Calculated properties

r2SCAN meta-GGA run on Ti5Si3 (pentatitanium trisilicide) [P63/mcm, hexagonal], H(i) diffusion, highest-lying saddle-point configuration for hydrogen migration in the [001] direction, 3-fold coordinated by titanium finished: vibrational energy ħω of H in the fixed host (lower of two modes across the path) = 178 meV, vibrational energy ħω of H in the fixed host (higher of two modes across the path) = 178 meV